First-principles data

| Formula | Space group | Theory | Result | experiment |
|---|---|---|---|---|
| FeGa$_4$NaO$_8$ | Pm, No. 6 | r²SCAN+U | theoretical density 5.40 g cm⁻³; energy above the convex hull of competing phases 8 meV/atom | - |
| nickel ferrite | I2$_1$2$_1$2$_1$, No. 24 | r²SCAN+U | theoretical density 5.29 g cm⁻³; energy above the convex hull of competing phases 22 meV/atom | NiFe2O4 (trevorite, Fd-3m): density = 5.164 g/cm³ (observed specific gravity, natural mineral) |
| B$_2$O$_5$Si | Cmc2$_1$, No. 36 | r2SCAN meta-GGA | theoretical density 3.23 g cm⁻³; energy above the convex hull of competing phases 172 meV/atom; E$_{coh}$ per atom 6.46 eV atom⁻¹ | - |
| scandium(III) sulfide | Fddd, No. 70 | r2SCAN meta-GGA | theoretical density 2.89 g cm⁻³; energy above the convex hull of competing phases -126 meV/atom; E$_{coh}$ per atom 5.58 eV atom⁻¹ | density = 2.91 g/cm³ (orthorhombic, 298 K), cohesive energy = 5.71 eV per atom (heats of formation) |